Computed values

At the HSE level, UGa₂InBr₈ [P2/m, monoclinic] shows a calculated least direct gap of 1.15 eV.